Calculated properties

Within ωB97M-V//ωB97X-D3(BJ), gaseous Pd(OH)(dmap) (name: (1-dimethylamino-2-propoxo)(hydroxo)palladium) (remark: not checked against measurements; the ion is at best metastable) is found to have an adiabatic ionization energy of 7.63 eV. Within optB88-vdW//rev-vdW-DF2, CH adsorbed on Rh(100) (remark: the same calculation in rev-vdW-DF2 missed its lab check) is found to have a formation energy relative to CH4(g) and H2(g) of 0.41 eV. a single W adatom at a B step (with a triangular microfacet) of Os(0001) was studied in transition-state theory on RPBE with r2SCAN+rVV10's prefactor (remark: the same calculation in r2SCAN+rVV10 missed its lab check on barriers; the prefactor is assumed, and may be tenfold off), where its exchange rate per path for step descent at 25 °C equals 6.5e-05 s⁻¹, its exchange rate per path for step descent at 100 °C equals 0.14 s⁻¹, its exchange rate per path for step descent at 250 °C equals 900 s⁻¹ and its exchange rate per path for step descent at 400 °C equals 110000 s⁻¹. The reaction Y* + CH3COOH(g) → Y(CH3COO)* + H* (on O) at a top Y atom (originally bonded to 5 O) on bare bixbyite-type Y2O3(111) (in-plane supercell area: 1.94 nm2) was studied in RPBE//r2SCAN+rVV10 (remark: not checked against measurements; a state may be metastable), where its energy change on ligand uptake equals -1.81 eV. Cu on Al's site in alpha-Al2O3 (space group R-3c) (net spin 1 μB at charge -1 and 0 μB at charge -2) was studied in DFT (r2SCAN) (remark: such barriers missed their lab check, and real ones can be far lower), where its classical barrier for electron capture at charge state -1 (configuration-coordinate diagram) equals 0.48 eV, its non-radiative electron-capture barrier by Marcus theory, starting from charge state -1 equals 0.28 eV and its Marcus activation energy for hole capture by the defect in charge state -2 equals 1.25 eV. Within DFT (PBEsol), Bi diffusion along the Σ11 (113)[1-10] symmetric tilt grain boundary in fcc Ir (remark: the same calculation in r2SCAN missed its lab check) is found to have a migration energy of the Bi–vacancy pair on Ir sites along [1-10] of 2.79 eV and a migration energy of the Bi–vacancy pair on Ir sites along [33-2] of 3.69 eV. Within DFT (r2SCAN), chromium at the Σ5 (310)[001] symmetric tilt grain boundary in bcc molybdenum (solute swapped for a Mo atom 2.1 Å from the plane of the boundary, one per 0.78 nm² of boundary area) (remark: this method missed its lab check) is found to have a solute segregation energy, referenced to a substitutional site in bulk Mo (negative values favour segregation) of -0.06 eV. Within RPBE//r2SCAN+rVV10, the reaction O-Ni(acac)* + H2S → O-Ni(SH)* + Hacac (co-reactant's ligand exchange; following O-H* + Ni(acac)2 → O-Ni(acac)* + Hacac; the grafted Ni is bonded to one O and one OH of the surface) on α-cristobalite SiO2(101) with 4.9 single silanols per nm² (1.63 nm² cell) (remark: r2SCAN+rVV10 missed its lab check on barriers) is found to have an activation energy with respect to the adsorbed reactant of 0.18 eV, a TS energy vs. separated reactants of 0.27 eV, a reverse activation energy from the adsorbed products of 0.15 eV and a ΔE‡_overall, largest rise from any state to a subsequent one, desorption step included of 0.27 eV. Within PW6B95-D3(BJ)//ωB97X-D3(BJ), the gas-phase reaction Ru(C2H5)Cp(CO)2 + SiH3NHSiH3 → Ru(N(SiH3)2)Cp(CO)2 + C2H6 (second reactant: a molecular model of an imide bridge; surface modeled: silicon nitride) (remark: not checked against measurements; one step's saddle wasn't found in DFT) is found to have a TS enthalpy at 298 K relative to separated reactants (singlet pathway, step 1 of 2) of 188.1 kJ/mol. Within DFT (r2SCAN), Be on the B site in cubic boron nitride (charge -1, atom: N with 3 B at 1.52 Å and 1 Be at 1.65 Å, 1.6 Å from the defect) is found to have a ground-state q_Bader(N) of -2.25 e and a change in N Bader charge relative to the perfect crystal of -0.06 e. Within r2SCAN+rVV10, fluorine-terminated rutile GeO2(110) (terminal F: 5.6 nm⁻², bridging F: 5.6 nm⁻²) after O → 2 F substitution at 1.9 sites/nm² (in-plane supercell area: 1.07 nm2) (remark: a rebuilt layer, which a real surface needn't reach; sensitive to the slab's thickness) is found to have a mean net Bader charge on added F coordinated to 2 Ge and lying more than 0.6 Å below at least one of them of -0.75 e and an avg. F-Ge bond length (added F bonded to 2 Ge, ≥1 of them over 0.6 Å above it) of 1.904 angstrom. Within DD-r2SCAN, the vacancy-Si pair (V_O–Si_Hf) in tetragonal hafnium silicate (space group I4_1/amd, #141) (lowest-energy configuration for each charge state) (remark: the supercell may bias an open shell's anisotropy; not checked against measurements) is found to have a dE_f/dε_∥ ((001) biaxial strain, tension positive, charge state -1, EF = E_VBM) of 31 meV/%, a minimum ∂E_form/∂ε over orientations, uniaxial tension along [100] with lateral relaxation, charge state -1, Fermi level at Ev of -16 meV/% and a max. dE_f/dε over orientations (uniaxial stress ∥ [100], tensile ε > 0, q = -1, EF = E_VBM) of 45 meV/%. the reaction HCOOH* → HCO* + OH* on Ru(10-15) precovered with 2.4 Me-amd per nm² (1.69 nm² cell, Me-amd: N,N'-dimethylacetamidinate) was studied in harmonic transition-state theory on RPBE//rev-vdW-DF2 (remark: any barrier to entering the layer is left out), where its log10 of the unblocked reaction probability per gas-surface encounter at 300 °C (no blocking by the layer) equals -11.8. Ga dissolved in tetragonal dititanium nitride (space group P4_2/mnm, #136) (element-rich limits at μi = μi(pure element) or where a vacancy formation energy reaches zero, other compounds neglected) was studied in DFT (r2SCAN) (remark: not checked against measurements), where its Ti-rich equilibrium activation enthalpy of interstitial diffusion, with its most stable site as the zero of energy equals 1.64 eV and its N-rich equilibrium activation enthalpy of interstitial diffusion, with its most stable site as the zero of energy equals 2.99 eV. the aqueous-phase reaction of H3PO4, aided by H3O⁺, with the silicon nitride model compound Si(NH2)2F-NHSiH3 to break the Si–N bond (microsolvated by 3 additional H2O, c(preassociated etchant) = 1 mol/L, associative path) was studied in ωB97M-V/C-PCM//B3LYP-D4 (remark: this method missed its lab check), where its ΔGRC relative to isolated reactants (T = 25 °C) equals -9.5 kJ/mol, its Gibbs free energy of the first intermediate (adduct) relative to the separated reactants at 25 °C equals -37.8 kJ/mol, its ΔG(TS2, 3 H transfers) vs. separated reactants at 25 °C equals -19.3 kJ/mol, its ΔG of the second intermediate vs. separated reactants (adduct, 25 °C) equals -75.9 kJ/mol, its ΔG‡ for Si-O bond formation via TS3 measured from the separated reactants at 25 °C equals -25.7 kJ/mol and its Gibbs free energy change for forming the third intermediate (adduct) from the isolated reactants at 25 °C equals -78.2 kJ/mol. Within hybrid DFT (HSE06), the Li-Sn pair (Li_i–Sn_Hf) in monoclinic hafnium oxide (space group P2_1/c, #14) (lowest-energy configuration for each charge state) (remark: not checked against measurements) is found to have a hydrostatic strain-induced shift in formation energy for charge state q = -1 at ΔV/V = -1.5%, with EF at the valence band maximum of 331 meV, a hydrostatic strain-induced shift in formation energy for charge state q = -1 at ΔV/V = +1.5%, with EF at the valence band maximum of -319 meV, a change in defect formation energy at -2% biaxial strain in the (001) plane for charge state -1, with the Fermi level at the VBM of 561 meV, a change in defect formation energy at +2% biaxial strain in the (001) plane for charge state -1, with the Fermi level at the VBM of -575 meV, a ΔEf (q = -1, EF = E_VBM) at -1% strain under uniaxial stress along [100] of 122 meV and a ΔEf (q = -1, EF = E_VBM) at +1% strain under uniaxial stress along [100] of -126 meV. anatase TiO2 (I41/amd) containing 9.1×10²⁰ cm⁻³ substitutional W on Ti sites (3.12% site fraction) (periodically doped with neutral impurities, r2SCAN cell parameters from before doping, excluding SOC) was studied in TASK on r2SCAN geometries (remark: the same calculation in HSE06 missed its lab check; the Fermi level is uncertain), where its EF − EV equals 3.522 eV. An O atom (bonded to 2 In and 1 Ga; to 2 In and 2 Ga without the defect; 2.90 Å from the defect) at interstitial H (charge -1; as a hydroxyl; nearest metals Zn at 2.2 Å, Zn at 2.4 Å, Zn at 2.5 Å, In at 3.0 Å and In at 3.1 Å) in amorphous indium gallium zinc oxide with an atomic ratio of In:Ga:Zn = 3:2:1 was studied in DFT (r2SCAN) (remark: such values missed their lab check; a learned potential made the glass; the structure isn't a minimum in HSE06; it may ionize in a larger cell; metals trap two of the electrons, and in HSE06 such forms are almost never as stable as charge +1), where its electric quadrupole coupling constant C_Q of the O-17 nucleus equals 4.48 MHz and its electric-field-gradient (EFG) asymmetry η equals 0.33. Within G0W0@ωB97X-D3(BJ)//ωB97X-D3(BJ), gaseous Fe(O2CH)2 (name: bis(formato)iron) (remark: not checked against measurements) is found to have an ionisation energy of occupied level 7, counted from the highest, degenerate levels grouped of 12.9 eV, an ionisation energy of occupied level 8, counted from the highest, degenerate levels grouped of 13.1 eV, an ionisation energy of occupied level 9, counted from the highest, degenerate levels grouped of 13.1 eV, an ionisation energy of occupied level 10, counted from the highest, degenerate levels grouped of 13.9 eV, an ionisation energy of occupied level 11, counted from the highest, degenerate levels grouped of 13.9 eV and an ionisation energy of occupied level 12, counted from the highest, degenerate levels grouped of 14.2 eV. Within LC-ωPBE-D3(BJ)/SMD//B3LYP-D4, the aqueous cleavage of the Si-Si bond of SiF3-SiH2BH3⁻ (a cluster model of boron-doped silicon) by F⁻ (associative pathway, 3 additional explicit waters, etchant concentration 1 mol/L) (remark: this method missed its lab check; the change with temperature is unreliable; continuum solvation is poor at so high a charge; a lower path may exist) is found to have a log10 of the Eyring rate constant per bond (s⁻¹) at 80 °C and 1 M etchant of -9.6. Within RPBE//rev-vdW-DF2, the reaction 4 [Al(N(CH3)2)3]2(g) + TaBr5(g) → Al3Ta(s) + 5 Al(N(CH3)2)2Br(g) + 7 HN(CH3)2(g) + 7 CH3NCH2(g) (remark: this method missed its lab check, putting depositions too far uphill) is found to have a ΔEel for the reaction of 8.80 eV, a ΔG_rxn (200 °C, each gas at 1 bar) of -4.01 eV, a ΔG_rxn (300 °C, each gas at 1 bar) of -6.48 eV and a ΔG_rxn (400 °C, each gas at 1 bar) of -8.93 eV. Within hybrid DFT (HSE06), Cl on O's site in amorphous In-Ga-Zn oxide (In:Ga:Zn = 1:3:2) (mean over sites) (remark: a learned potential made the glass; not checked against measurements) is found to have a Fermi level, counted upwards from the conduction band minimum, at which the ion takes two electrons and parts into a neutral O vacancy and a distant ion (charge +1) of 0.02 eV. the dissociation of adsorbed Si3H8 into adsorbed SiH3SiHSiH3 and H on Co/Si-terminated CoSi(100) at a preadsorbed Si coverage of 13.7 nm⁻² (periodic surface cell of 1.17 square nanometres) was studied in optB88-vdW//rev-vdW-DF2 (remark: not checked against measurements), where its reaction energy at infinite separation of the adsorbed species equals -1.12 eV. the HF-induced Si-Si cleavage of the SiGe model cluster SiF3-Si(SiH3)(GeH3)2 in water (associative pathway, 3 additional explicit waters, etchant concentration 1 mol/L) was studied in PBE0-D3(BJ)/SMD//B3LYP-D4 (remark: this method missed its lab check), where its ΔGRC relative to isolated reactants (T = 25 °C) equals 31.7 kJ/mol, its Gibbs free energy of the first intermediate (adduct) relative to the separated reactants at 25 °C equals 10.0 kJ/mol, its Gibbs free energy of TS2 (Si–Si bond cleavage) relative to the separated reactants at 25 °C equals 86.3 kJ/mol, its Gibbs energy of the 2nd intermediate with respect to the infinitely separated reactants at 25 °C (bond ruptured, new group attached to the centre) equals 79.3 kJ/mol, its relative Gibbs energy of TS3 at 25 °C (Si-O bond formation and H transfer, separated reactants = 0) equals 78.5 kJ/mol and its Gibbs free energy of the product complex relative to the separated reactants at 25 °C equals -63.5 kJ/mol.